First-principles data

We ran DFT (LDA) on ordered Zr<sub>0.5</sub>Ti<sub>0.5</sub>WSi<sub>2</sub> [Pmm2, orthorhombic] (+1% biaxial strain in the (100) plane, other dimensions held) and found that its average distance from each atom to its closest neighbor is 2.590 Å, its min. Zr–1NN distance is 2.745 Å and its longest Zr bond length in the first coordination shell is 2.989 Å.

When the barium aluminum hafnium oxide BaAl<sub>2</sub>HfO<sub>6</sub> [P4/mmm, tetragonal] is calculated with DFT-PBE, the calculated E<sub>g</sub>^dir is 2.601 eV.